Calculated properties

We ran HSE06 (relaxed in HSE06) on the molecular O2 interstitial defect in low-density a-InGaZnO4 (5.53 g/cc) (at a site beside a void where it rests at charge 0 as a triplet O2 molecule, with O bonded to no metal, and O bonded to no metal, Fermi level at the conduction band minimum, against O2 gas) (remark: a learned potential made the glass; not checked against measurements, and a related check on crystals missed; without dispersion; one site in one model; includes a lasting rearrangement of the glass) and found that its formation energy (charge -1) is 0.11 eV.
We ran PBE0-D3(BJ)/SMD//B3LYP-D4 on the aqueous cleavage of the Si-O bond of Si(CH3)(OH)2-OSiH3 (a cluster model of a low-k organosilicate) by HO2⁻ (keeping its O-O bond) (3 further explicit waters, etchant at 1 mol/L, associative path) (remark: this method missed its lab check; the change with temperature is unreliable) and found that its log10 of the Eyring rate per bond in s⁻¹ (80 °C, 1 mol/L of etchant) is 2.7.
When interstitial B at the perfect screw dislocation in Si in Fd-3m (Burgers vector 1/2⟨110⟩, line along ⟨110⟩, core structure: glide set, reconstructed with a double period, one defect per 15.4 Å of line) is calculated with r2SCAN meta-GGA, the distance from B to its nearest atom (in the bulk, charge +1) is 2.02 Å and the Löwdin charge of B (in the bulk, charge +1) is -0.68 e.
When the gas-phase dissociative electron attachment e⁻ + SiH3(dmp) → SiH3 + dmp⁻ (dmp: 3-dimethylaminopropyl) is calculated with ωB97M-V//ωB97X-D3(BJ) (remark: not checked against measurements), the thermochemical threshold energy at 0 K is 3.68 eV.